First-principles data

Q: What does vdW-DF give for BaSrTiNbO$_6$ in Pmmm (remark: doubtful: it includes the strain energy of another functional's geometry)?
A: The mixing energy relative to Sr$_2$TiNbO$_6$ and Ba$_2$TiNbO$_6$ in the P4/mmm structure is 3.323 meV/atom.